DFT results

Formula & System & Functional & Remark & Result \\
\hline
gas-phase reaction Si(CH3)3(NHSi(CH3)3) + Si(O)(OSiH3)3 → Si(CH2)(CH3)2(NHSi(CH3)3) + Si(OH)(OSiH3)3 & second reactant: a molecular model of a non-bridging oxygen, which is an Si-O radical; surface modeled: silica & PW6B95-D3(BJ)//ωB97X-D3(BJ) & not checked against measurements & 298 K reaction enthalpy -79.4 kJ mol⁻¹ \\
abstraction reaction Al(CH₃)₂Cl + H → Al(CH₃)₂ + HCl in the gas phase & - & ωB97M-V//ωB97X-D3(BJ) & - & 298 K reaction enthalpy 92.5 kJ mol⁻¹; reaction free energy ΔG at 100 °C and 1 bar 79.7 kJ mol⁻¹; reaction free energy ΔG at 200 °C and 1 bar 76.4 kJ mol⁻¹; reaction free energy ΔG at 300 °C and 1 bar 73.3 kJ mol⁻¹; reaction free energy ΔG at 400 °C and 1 bar 70.4 kJ mol⁻¹ \\
gas-phase reaction Al(N(CH3)2)I2 → AlI2 + N(CH3)2 & - & r2SCAN-D4//PBE0-D3(BJ) & not checked against measurements & ΔH_298K of reaction 342.3 kJ mol⁻¹ \\
the gas-phase reaction Fe(acac)2 + H2O → Fe(OH)(acac) + Hacac & acac: acetylacetonato & ωB97M-V//PBE0-D3(BJ) & not checked against measurements & ΔH_298K for the reaction 97.6 kJ mol⁻¹; Gibbs free energy change of the reaction at 298 K and 1 bar 79 kJ mol⁻¹; Gibbs free energy change of the reaction at 500 K and 1 bar 65 kJ mol⁻¹; Gibbs free energy change of the reaction at 700 K and 1 bar 51 kJ mol⁻¹ \\
the gas-phase reaction cyclo[C(CH2CH3)CH2CH2CH2CH2CH] → cyclo[C(CHCH2)CH2CH2CH2CH2CH] + H2 & - & rev-vdW-DF2//PBE0-D3(BJ) & not checked against measurements & ΔH_298K of reaction 97.0 kJ mol⁻¹ \\
gas-phase reaction SbH2(vinyl) → SbH + C2H4 & - & CCSD(T)//PBE0-D3(BJ) & not checked against measurements & ΔH_298K for the reaction 65.7 kJ mol⁻¹ \\
gas-phase reaction V(NEtMe)4 + NH3 → V(NH2)(NEtMe)3 + HNEtMe & - & PBE0-D3(BJ) & not checked against measurements & ΔH_298K for the reaction 16.5 kJ mol⁻¹; entropy of reaction, ΔS_rxn (T = 298 K, P = 1 bar) 38 J/(mol K) \\
gas-phase reaction GaH2Cl → GaH + HCl & - & ωB97M-V//PBE0-D3(BJ) & not checked against measurements & ΔH_298K for the reaction 177.5 kJ mol⁻¹; Gibbs free energy change of the reaction at 298 K and 1 bar 141 kJ mol⁻¹; Gibbs free energy change of the reaction at 500 K and 1 bar 116 kJ mol⁻¹; Gibbs free energy change of the reaction at 700 K and 1 bar 92 kJ mol⁻¹ \\
gas-phase reaction Mg(OiPr)2 → Mg(OH)(OiPr) + propene & - & r2SCAN-D4//PBE0-D3(BJ) & not checked against measurements & ΔH_298K for the reaction 62.6 kJ mol⁻¹ \\
formation of Co(N(CH₃)₂)(CO)₃ and SiH₃CH₂CHCH₂ from Co(CH₂CHCH₂)(CO)₃ and SiH₃N(CH₃)₂ by gas-phase ligand exchange & - & PBE0-D3(BJ)//ωB97X-D3(BJ) & not checked against measurements; a ground state's spin is unsure & 298 K reaction enthalpy 100.6 kJ mol⁻¹ \\
insertion reaction ZrF₄ + SiCl₂ → Zr(SiCl₂F)F₃ in the gas phase & - & r2SCAN-D4//ωB97X-D3(BJ) & the same calculation in ωB97M-V missed its lab check on transition metals' reaction enthalpies & 298 K reaction enthalpy -70.6 kJ mol⁻¹ \\
ligand-exchange pathway from SnCl₄ + AlH₃ to SnHCl₃ + AlH₂Cl in the gas phase & - & CCSD(T)//ωB97X-D3(BJ) & not checked against measurements & 298 K reaction enthalpy -92.9 kJ mol⁻¹ \\
gas-phase addition reaction of MoO₂F₂ with SiH₄ giving Mo(SiH₃O)(OH)F₂ & - & CCSD(T)//ωB97X-D3(BJ) & not checked against measurements & 298 K reaction enthalpy -1.6 kJ mol⁻¹ \\
gas-phase reaction SnH3(CF3) → SnH2 + CHF3 & - & CCSD(T)//PBE0-D3(BJ) & not checked against measurements & ΔH_298K for the reaction 30.4 kJ mol⁻¹ \\
gas-phase oxidative addition Ru(PhEt) + H2O → RuH(PhEt)(OH) & PhEt: ethylbenzene & PBE0-D3(BJ)//ωB97X-D3(BJ) (ωB97X-V for some structures) & the same calculation in ωB97M-V missed its lab check on transition metals' reaction enthalpies & 298 K reaction enthalpy -150.9 kJ mol⁻¹ \\
gas-phase reaction HfCp2Cl2 + SiH(NH2)3 → HfHCp2Cl + SiCl(NH2)3 & second reactant: a molecular model of a hydride on nitride; surface modeled: silicon nitride & PW6B95-D3(BJ)//ωB97X-D3(BJ) & not checked against measurements & 298 K reaction enthalpy 57.1 kJ mol⁻¹ \\
the gas-phase reaction Al(CH3CH(CH2)CH3)2(N(CH3)2) → AlH(CH3CH(CH2)CH3)(N(CH3)2) + CH3C(CH2)CH3 & - & r2SCAN+rVV10//PBE0-D3(BJ) & the same calculation in ωB97M-V missed its lab check & ΔH_298K of reaction 106.0 kJ mol⁻¹ \\
the gas-phase ligand exchange GeCl4 + SiH2Cl2 → GeHCl3 + SiHCl3 & - & PW6B95-D3(BJ)//ωB97X-D3(BJ) & not checked against measurements & 298 K reaction enthalpy -34.8 kJ mol⁻¹ \\
the gas-phase reaction MoO2Cl → MoO2 + Cl & - & ωB97M-V//PBE0-D3(BJ) & - & ΔH_298K of reaction 442.1 kJ mol⁻¹ \\
gas-phase reaction Ir(CH2CHCH2)(CO)3 → Ir(CO)3 + CH2CHCH2 & - & CCSD(T)//PBE0-D3(BJ) & not checked against measurements; the program warned about an electronic state & ΔH_298K of reaction 276.8 kJ mol⁻¹ \\
gas-phase reaction SiBr2(CH3)2 → SiBr(CH3)2 + Br & - & r2SCAN+rVV10//PBE0-D3(BJ) & not checked against measurements & ΔH_298K of reaction 395.6 kJ mol⁻¹ \\
gas-phase reaction Ru(cyclo[CHCHCHCHN])(EtCp) + Si(NH2)4 → Ru(NHSi(NH2)3)(EtCp) + cyclo[CHCHCHCHNH] & second reactant: a molecular model of an amino group; surface modeled: silicon nitride & r2SCAN-D4//ωB97X-D3(BJ) & not checked against measurements; the new group bends back onto the metal, which a surface may not allow & 298 K reaction enthalpy 98.8 kJ mol⁻¹ \\
the gas-phase reaction SiH3(OPh) → SiH2 + phenol & - & r2SCAN-D4//PBE0-D3(BJ) & not checked against measurements & ΔH_298K for the reaction 324.7 kJ mol⁻¹ \\
gas-phase reaction MoO(OiPr)4 → Mo(O)H(OiPr)3 + Me2CO & - & r2SCAN-D4//PBE0-D3(BJ) & not checked against measurements & ΔH_298K for the reaction 138.2 kJ mol⁻¹ \\